Computed values

crystalline PdTa on amorphous Al2O3 with 7 O/nm² between them; r²SCAN (remark: a learned potential made the glass; this method failed its lab check); effective work function: 5.165 eV
interfacial Pt_Ti in Ti₅Si₃(0001)/Si(111), 0.49×10¹⁴/cm²; r²SCAN (remark: another sort of site lies lower; the contact is strongly strained; an idealized interface; this method failed its lab check); segregation energy (from the interior of Ti5Si3): -0.92 eV
In₀.₁₂₅Ga₀.₈₇₅As₀.₈₁₂₅Sb₀.₁₈₇₅/Al₀.₁₈₇₅Ga₀.₈₁₂₅As₀.₆₈₇₅Sb₀.₃₁₂₅ heterojunction, (001) orientation, at the in-plane lattice constant of InP; HSE06+SOC; electron barrier from the first layer into the second: 0.322 eV; hole barrier from the first layer into the second: -0.002 eV; calculated first layer's gap: 0.585 eV; calculated second layer's gap: 0.905 eV
Hf₂Ge(211)/MgO(100) interface; r²SCAN+rVV10; shortest distance across: 2.15 Å; interface dipole: 2.17 eV
P6/mmm LaCu2(0001) on R-3m YOF(0001); r²SCAN+rVV10; shortest distance across: 2.23 Å; interface dipole: 0.67 eV
Cu(111) coating on baddeleyite-type HfO₂(1̄11); r²SCAN+rVV10 with HSE06 band edges; electron barrier: 2.09 eV
Ge(100) grown on DyCl₃(001); r²SCAN+rVV10 with HSE06 band edges (remark: 4f levels left out); valence offset (film less substrate): 3.64 eV; conduction offset (film less substrate): -0.48 eV
Mn on ZrO₂; r²SCAN (remark: a learned potential made the glass; this method failed a lab check: effective work function on HfO₂); effective work function: 4.204 eV
Co(0001) coating on Sr₂TiO₄(001); r²SCAN+rVV10 with HSE06 band edges; electron barrier: 0.38 eV
P63/mmc Zr(10-11) on I41/amd ZrSiO4(100); r²SCAN+rVV10 (remark: this method failed a lab check: work of separation); work of separation: 1.81 J/m²
Zn₀.₇₅Mg₀.₂₅S₀.₄₃₇₅Se₀.₅₆₂₅/In₀.₁₂₅Al₀.₈₇₅P₀.₉₃₇₅Sb₀.₀₆₂₅ heterojunction, (110) orientation, at the in-plane lattice constant of Ge; HSE06+SOC; hole barrier from the first layer into the second: -0.888 eV; calculated first layer's gap: 2.796 eV; calculated second layer's gap: 1.886 eV
monolayer WSSe (S side down) on Os(0001); r²SCAN+rVV10; unrelaxed work of separation: 1.518 J/m²; spacing: 2.327 Å; work function of the contact: 5.358 eV; change of vacuum level on adding the sheet: -1.439 eV
Ag₃Sn(100) contact on AlP(110); r²SCAN+rVV10 with HSE06 band edges (remark: this method failed a lab check: a barrier's change between two metals on one substrate); electron barrier: 0.87 eV; hole barrier: 1.40 eV
Pm-3m Ni3Si(111) on P4/nmm SrHBr(001); r²SCAN+rVV10 with HSE06 band edges (remark: this method failed a lab check: a barrier's change between two metals on one substrate); electron barrier: 1.60 eV; hole barrier: 3.17 eV
AlGaSb (75% Al)/InAs heterojunction, (001) orientation, at the in-plane lattice constant of InAs; HSE06+SOC; electron barrier from the first layer into the second: -1.349 eV; hole barrier from the first layer into the second: 0.336 eV; calculated first layer's gap: 1.313 eV; calculated second layer's gap: 0.300 eV
Lu/AlAs(110) Schottky junction; r²SCAN with HSE06 band edges (remark: this method failed a lab check: a barrier's change between two contacts on one III–V crystal; this method failed a lab check: a barrier's change between two nitrides or other such compounds on Si or Ge); electron barrier: 0.55 eV; hole barrier: 1.44 eV
CaCN₂(112̄0) grown on AlInAs₂(112) [zincblende (110)]; r²SCAN+rVV10 with HSE06 band edges; valence offset (film less substrate): -1.74 eV; conduction offset (film less substrate): 1.71 eV
Zr₂Si/O-terminated diamond(110) Schottky junction; r²SCAN with HSE06 band edges (remark: this method failed its lab check); electron barrier: 3.25 eV; hole barrier: 2.04 eV
Zr₃GeO₈(001)/α-W(100) interface; r²SCAN+rVV10 (remark: this method missed its lab check); static permittivity of the film along the normal: 15.7
BaCO₃(100) grown on trigonal La₂O₃(0001); r²SCAN+rVV10 with HSE06 band edges; valence offset (film less substrate): -1.15 eV; conduction offset (film less substrate): -0.16 eV
BeNi on Al₂O₃; r²SCAN (remark: a learned potential made the glass); work function of the parted electrode: 4.277 eV; unrelaxed work of separation: 2.209 J/m²
Nb(110) coating on YAlO₃(010); r²SCAN+rVV10; spacing: 1.59 Å
TiN(001) on YF3(001) (β-YF3 structure); r²SCAN+rVV10 (remark: this method failed a lab check: a work of adhesion's change between two substrates); work of separation: 1.12 J/m²; work of adhesion (at most twice the metal's surface energy): 1.12 J/m²; contact angle: 112 degrees
amorphous Nd0.7Al0.3O1.5 on GaN; r²SCAN with hybrid band edges (remark: a learned potential made the glass; 4f levels left out); hole barrier: 0.905 eV
Pt₂Si/β-Ga₂O₃(001) Schottky junction; r²SCAN; interface energy: 1.57 J/m²
Ti(101̄0)/CdAs₂(110) interface; r²SCAN+rVV10; shortest distance across: 2.46 Å; interface dipole: 0.03 eV
Tm(0001)/K₃Bi(0001) interface; r²SCAN+rVV10 (remark: this method failed a lab check: work of separation); work of separation: 0.58 J/m²
Pm-3m Ti3InN(111) on Fm-3m CaF2(111); r²SCAN+rVV10; shortest distance across: 2.10 Å; interface dipole: 2.02 eV
β-AlGaO₃/β-(In₀.₁₂₅Ga₀.₈₇₅)₂O₃ heterojunction, (2̄01) orientation, at the in-plane lattice constant of β-Ga₂O₃; a dielectric-dependent hybrid+SOC; electron barrier from the first layer into the second: -0.885 eV; calculated first layer's gap: 6.054 eV; calculated second layer's gap: 4.871 eV
Pnma Sb2Se3(101) on P21/c ZnAs2(100); r²SCAN+rVV10; work of separation: 0.43 J/m²; shortest distance across: 2.49 Å; interface dipole: 0.25 eV
LaAl₀.₂₅Sc₀.₇₅O₃/BiScO₃ heterojunction, (001) orientation, at the in-plane lattice constant of BiScO₃; a dielectric-dependent hybrid+SOC; hole barrier from the first layer into the second: -0.862 eV; calculated first layer's gap: 6.250 eV; calculated second layer's gap: 3.488 eV
Nb₃Te₄(101̄0)/AgInS₂(101) interface; r²SCAN+rVV10; shortest distance across: 2.43 Å; interface dipole: -1.91 eV